Simulation summary

Q: What does PBE+D3(BJ) give for ZnSn5O6 (space group Cm)?
A: The electron effective mass is 0.31 electron masses.

Task: estimate the PBEsol result for YScAlN3 (space group P3m1) (remark: doubtful: the gap is so narrow that the bands may be inverted).
Answer: electron effective mass 0.27 electron masses

Q: What does GLLB-SC give for HfSiO4 (space group P-42_1m) (under an applied pressure of 5 GPa)?
A: The electron effective mass is 2.29 electron masses.

Task: estimate the PBE result for LuGaO3 (space group P6_3/mmc) ([0001], [11-20] shear strain component = +2.25%).
Answer: electron effective mass 0.31 electron masses

Task: estimate the r²SCAN result for Ge11Si (space group Cm) (remark: doubtful).
Answer: electron effective mass 0.10 electron masses

Task: estimate the r²SCAN result for Hf2N2Se (space group P-3m1).
Answer: electron effective mass 0.42 electron masses

Task: estimate the AM05 result for ordered Hf0.5Ti0.5O2 (space group Pmc2_1) ((100) in-plane biaxial strain of -1.5%).
Answer: electron effective mass 1.44 electron masses

Q: What does r²SCAN give for TiSiO4 (space group Cmmm)?
A: The electron effective mass is 0.90 electron masses.

Q: What does WC give for KNbO3 (space group P4mm) (-1.5% strain applied along the [110] axis)?
A: The electron effective mass is 0.38 electron masses.

Task: estimate the PBEsol result for Pb3Zn3S5Se (space group P3m1).
Answer: electron effective mass 1.10 electron masses

Task: estimate the GLLB-SC result for 2H-CuScO2 (space group P6_3/mmc).
Answer: electron effective mass 0.75 electron masses

Q: What does PBE+SOC give for a 2D form of SnS2?
A: The electron effective mass is 0.36 electron masses.

Task: estimate the LDA result for ordered YTa0.5Nb0.5O4 (space group Pnc2).
Answer: electron effective mass 1.06 electron masses

Task: estimate the PBEsol result for ordered Mg0.375Zn0.625O (space group Cm).
Answer: electron effective mass 0.23 electron masses

Task: estimate the rev-vdW-DF2 result for ScGaAl4N6 (space group Cm).
Answer: electron effective mass 0.31 electron masses

Task: estimate the PBEsol result for a 2D form of ordered W0.5Mo0.5STe.
Answer: electron effective mass 0.49 electron masses

Q: What does LDA give for a 2D form of ZrSn3S8 (under an in-plane biaxial strain of +1.2%)?
A: The electron effective mass is 0.38 electron masses.

Q: What does PBEsol give for tetragonal PbTiO3 ((001) in-plane biaxial strain of +1%) (remark: doubtful)?
A: The electron effective mass is 0.77 electron masses.

Q: What does PBE give for a sheet of SnCdSe2?
A: The electron effective mass is 0.34 electron masses.

Q: What does GFN1-xTB (tight binding) give for TiO2(B) (space group C2/m) (-1% strain applied along the [010] axis) (remark: doubtful)?
A: The electron effective mass is 2.42 electron masses.
When unstrained TiO2 (anatase, I41/amd) is measured, the electron mass is 1 m_e (approximate).

Task: estimate the PBE result for Sr2HfPbO6 (space group Pmm2).
Answer: electron effective mass 0.25 electron masses

Q: What does LAK give for Pb2SnS2Te (space group Imm2) (remark: doubtful)?
A: The electron effective mass is 0.17 electron masses.

Task: estimate the LDA result for Tl2SiF6 (space group Fm-3m).
Answer: electron effective mass 0.48 electron masses

Q: What does r2SCAN+rVV10 give for ordered Hf0.75Zr0.25S2 (space group P-3m1)?
A: The electron effective mass is 0.71 electron masses.